{"formula": "polar orthorhombic (Pca21) Hf0.5Zr0.5O2 with Cr on 18.8% of the cation sites and compensating vacancies on 4.69% of the O sites", "case": "stress-free, one quasi-random Hf13Zr13Cr6O61 cell, single domain, axis 1 the long one and 3 along the polarization as counted from fluorite", "xc": "r2SCAN", "remark": "not checked against measurements", "C44 [GPa]": 77, "C55 [GPa]": 38, "C66 [GPa]": 72}
{"formula": "polar o-ZrO2 with 9.38% of the cations replaced by Be and 4.69% of the O sites left vacant as compensation", "case": "no applied stress, random alloy modelled by one Zr29Be3O61 SQS, single-domain, axis convention: 1 the longest axis, 3 parallel to P on the fluorite-referenced branch", "xc": "LDA", "remark": "not checked against measurements; the polar phase is strongly distorted; a more distorted form of the stress-free polar phase is lower", "C44 [GPa]": 65, "C55 [GPa]": 65, "C66 [GPa]": 83}
{"formula": "Al,F-codoped polar orthorhombic HfO2 (Pca2₁) with Al on 3.12% of cation sites and F on 1.56% of anion sites", "case": "no applied stress, random alloy modelled by one Hf31AlO63F SQS, single-domain, axis convention: 1 the longest axis, 3 parallel to P on the fluorite-referenced branch", "xc": "LDA", "remark": "not checked against measurements", "C44 [GPa]": 93, "C55 [GPa]": 95, "C66 [GPa]": 136}
{"formula": "polar orthorhombic (Pca21) ZrO2 with Si on 6.25% of the cation sites", "case": "(111) film at -2% biaxial strain, one quasi-random Zr30Si2O64 cell, single domain, axis 1 the long one and 3 along the polarization as counted from fluorite", "xc": "r2SCAN+rVV10", "remark": "not checked against measurements; the polar phase is strongly distorted", "C44 [GPa]": 68, "C55 [GPa]": 31, "C66 [GPa]": 82}
{"formula": "polar orthorhombic (Pca21) Hf0.5Zr0.5O2 with Y on 6.25% of the cation sites, Ce on 3.12% of the cation sites and compensating vacancies on 1.56% of the O sites", "case": "stress-free, one quasi-random Zr15Hf14Y2CeO63 cell, single domain, axis 1 the long one and 3 along the polarization as counted from fluorite", "xc": "r2SCAN+rVV10", "remark": "not checked against measurements", "C44 [GPa]": 84, "C55 [GPa]": 81, "C66 [GPa]": 113}
{"formula": "polar orthorhombic (Pca21) HfO2 with Al on 6.25% of the cation sites and compensating vacancies on 1.56% of the O sites", "case": "(001) film at -1% biaxial strain, one quasi-random Hf30Al2O63 cell, single domain, axis 1 the long one and 3 along the polarization as counted from fluorite", "xc": "PBEsol", "remark": "not checked against measurements", "C44 [GPa]": 72, "C55 [GPa]": 71, "C66 [GPa]": 113}
{"formula": "Hf0.5Zr0.5O2 in space group Pca2₁ (No. 29)", "case": "(001)-oriented film, ε = -1% (biaxial), one Hf16Zr16O64 special quasirandom structure, monodomain, x1 along the long cell axis, x3 along P referenced to fluorite", "xc": "r2SCAN", "remark": "not checked against measurements", "C44 [GPa]": 94, "C55 [GPa]": 96, "C66 [GPa]": 140}
{"formula": "Ta-substituted orthorhombic Pca2_1 ZrO2 (Ta on 12.5% of cation sites) compensated by vacancies on 3.12% of cation sites", "case": "no applied stress, random alloy modelled by one Zr27Ta4O64 SQS, single-domain, axis convention: 1 the longest axis, 3 parallel to P on the fluorite-referenced branch", "xc": "PBEsol", "remark": "not checked against measurements", "C44 [GPa]": 73, "C55 [GPa]": 79, "C66 [GPa]": 113}